| compound | symmetry | case | method | remark | result |
|---|---|---|---|---|---|
| the reaction SiH3CH3* → SiH2CH3* + H* on Si-terminated Mo3Si(110) precovered with 7.4 CH3 per nm² | - | 1.35 nm² cell | RPBE//rev-vdW-DF2 | not checked against measurements; the layer rearranges into a higher form than its reference, and a lower one may exist; the layer rearranges into a lower form than its reference; the layer has a lower arrangement that the search missed | ΔE_rxn (species adsorbed separately) -0.53 eV |
| alpha-Al2O3 | R-3c | As on Al's site, net spin 1 μB at charge -3 and 0 μB at charge -4, in a metastable form at charge -3 | HSE06 | one charge is never the lowest (negative U); an unsure charge correction; such values missed their lab check | reorganisation energy λ for q = -3, starting at the q = -4 equilibrium geometry 1.61 eV; S_HR in charge state -3, from the geometry of charge state -4 53; effective phonon frequency ħΩ for charge state -3 in the -3/-4 configuration coordinate diagram 25 meV; reorganisation energy λ for q = -4, starting at the q = -3 equilibrium geometry 1.87 eV; S_HR in charge state -4, from the geometry of charge state -3 46; effective phonon frequency ħΩ for charge state -4 in the -3/-4 configuration coordinate diagram 35 meV |
| bixbyite In2O3 | Ia-3 | Pd on In's site, on the In site with 6 O neighbours at a mean 2.18 Å, net spin 0 μB at charge +1 and 1 μB at charge 0 | DD-r2SCAN | the host also self-traps holes; such barriers missed their lab check, and real ones can be far lower | classical barrier to hole trapping by the defect in charge state 0, from configuration-coordinate curves 0.41 eV; hole capture barrier from Marcus theory (initial charge state 0) 0.34 eV |
| Ge(100) slab with I surface coverage of 3.1 atoms per square nanometre, built from the bare p(2×2) surface with buckled dimers | - | removal of one surface atom as GeI2(g), periodic surface cell, 1.28 nm² in area | rev-vdW-DF2//r2SCAN+rVV10 | not checked against measurements; an upper bound | minimum removal energy over the sites sampled, any ligands coming from the surface 3.03 eV |
| baddeleyite-type (P21/c) ZrO2 with 1.56% of O sites left empty and no charge compensation of the vacancies | - | lattice-matched to the (001) plane of the polar phase at -2% biaxial strain, in its own lowest-energy orientation, Zr32O63 supercell | HSE06 on r2SCAN+rVV10 geometries | not checked against measurements | calculated bandgap energy (counting any defect levels) 2.20 eV |
| ZnMgO2 | Pmc2_1 | C replacing O, ordered alloy, substitution at a 2a site surrounded by 2 magnesium and 2 zinc atoms, on average 1.98 Å away | r2SCAN with HSE06 band edges | - | ZPL of the conduction-band-to-defect transition (initial charge state +1) 2.01 eV; reorganisation energy λ for electron capture by a centre of charge +1 0.77 eV; average vibrational quantum for electron capture by a centre of charge +1 55 meV; lower-bound Huang-Rhys factor for capture of an electron by the defect with charge +1 14.0; classical CC-diagram barrier to nonradiative electron trapping by a defect of charge +1 0.50 eV; PL band width W(300 K) for electron capture by the +1 state 0.55 eV |
| aqueous oxidation of the Si-Sb bond of SiH2(OH)-SbH2 (a cluster model of antimony-doped silicon) by H2SO5 | - | microsolvated by 3 additional waters, 1 M etchant with its components preassociated, oxidation in a single step | LC-ωPBE-D3(BJ)/SMD//B3LYP-D4 | this method missed its lab check; a lower path may exist | Gibbs free energy of activation ΔG‡ at 25 °C for the greatest climb from the reactants or any previously reached minimum 65.6 kJ/mol; log10 of the pseudo-first-order Eyring rate constant per bond in s⁻¹ at 25 °C and 1 mol/L preassociated etchant 1.3 |
| bare (11-20) face of 4H-SiC | - | Cl atom (bonded to Hf; Cl-Hf 2.32 Å) of intact adsorbed HfCl4, at a coverage of 0.93/nm² | HSE06 ΔSCF on r2SCAN+rVV10 geometries | not checked against measurements | ΔBE(Cl 2p3/2) vs. Cl bonded to Hf in HfCl4(g) -1.35 eV |
| InMe3 adsorbed on bare TiC(100) | - | coverage 0.82 per nm², reacted: split into InC2H6 (on C) and CH3 (on C and Ti), 1 In-C bond opened | rev-vdW-DF2 | the same calculation in r2SCAN+rVV10 missed its lab check; other products may be lower | energy of reactive adsorption from the gas phase, negative for exothermic adsorption -1.70 eV |
| unsupported w-GaN(10-10) film (P6_3mc, 6 cation layers) | - | 2×1 surface cell, no adsorbates | r2SCAN+rVV10 | not checked against measurements | projection of the mid-slab polar displacement onto its bulk direction, normalized by the bulk magnitude 101 %; in-plane cation–anion polar displacement magnitude δ_∥ at the film center 0.644 Å; magnitude of the out-of-plane cation–anion polar displacement at the film center 0.000 Å |
| t-Hf0.5Zr0.5O2 (100) slab in vacuum (P42/nmc, 7 cation layers) | - | orientation given in the axes of a 3.6 × 3.6 × 5.2 Å cell, Hf planes alternating with Zr planes, both faces clean | r2SCAN+rVV10 | not checked against measurements; it may have no barrier to the lower form; only metastable | in-plane cation–anion polar displacement magnitude δ_∥ at the film center 0.081 Å; magnitude of the out-of-plane cation–anion polar displacement at the film center 0.001 Å |
| reaction Ni(Me-amd)2* → Ni(Me-amd)* + Me-amd* on Ni/Si-terminated NiSi(111) precovered with 2.6 H per nm² | - | 1.54 nm² cell, Me-amd: N,N'-dimethylacetamidinate | RPBE//rev-vdW-DF2 | the saddle has no imaginary mode on a rigid slab | barrier height from the adsorbed reactant to the transition state 0.32 eV; transition-state energy relative to the gas-phase reactant -1.59 eV; coverage-induced shift of the transition-state energy from its clean-surface value, both relative to the gas phase 0.62 eV |